Simulation summary

[r2SCAN] Hf2NiP in P21/m, (0 1 0) face, 7.1 Å thick film: density of states within about 0.2 eV of the Fermi level = 0.765 states/eV per atom
[WC] PdAgF4 in P21/c (remark: doubtful: a missing or small moment may come from starting with too little spin, or none): density of states within about 0.4 eV of the Fermi level = 0.414 states/eV per atom